First-principles data

According to r²SCAN, TaV3Pd4 (P-1) has an E_form of -0.23 eV/atom.

According to SG4, AgSbSe (Pnma) has an E_form of -0.01 eV/atom.

According to SG4, ordered Mg0.8Cd0.2Se0.4Te0.6 (R3m) (remark: doubtful: it includes the strain energy of another functional's geometry) has an E_form of -0.77 eV/atom.

According to LAK, RuP (Pnma) (remark: doubtful: it includes the strain energy of another functional's geometry) has an E_form of -0.58 eV/atom.